Calculations on S1 Se1 V1 [P3m1] with PBE+D3(BJ) yield an a-axis lattice constant of 3.211 angstrom, a c-axis lattice parameter of 23.91 angstrom, a crystal density of 5.039 g/cm^3, an average nearest-neighbor distance of 2.396 angstrom, a shortest S–neighbor distance in the first coordination shell of 2.329 angstrom and a longest S bond length in the first coordination shell of 2.360 angstrom.